Calculated properties

Within ωB97M-V//r2SCAN+rVV10, H2 adsorbed on amorphous SiO2 substrate (OH density 4.1/nm²) after the tetrakis(dimethylamino)molybdenum precursor chemisorbs on O-H* and loses one ligand as dimethylamine to leave O-Mo(NMe2)3* (1.45 nm² of surface per supercell) (remark: not checked against measurements; one patch of a glass that a learned potential made; the adsorbed molecule has a nearly broken bond; the slab has a lower form) is found to have an E_ads of the molecule (negative = bound) of 0.13 eV. Within r²SCAN, Ru replacing Zr (Ru_Zr) in polar orthorhombic ZrO2 (remark: the spin is unsure) is found to have a number of unpaired electrons per defect of charge -2 of 0.0, a number of unpaired electrons per defect of charge -4 of 0.0, a local magnetic moment on the Ru atom in charge state +3, within its PAW sphere of 0.70 μB, a local magnetic moment on the Ru atom in charge state +2, within its PAW sphere of 1.33 μB, a local magnetic moment on the Ru atom in charge state +1, within its PAW sphere of 2.09 μB and a local magnetic moment on the Ru atom in charge state 0, within its PAW sphere of 1.53 μB.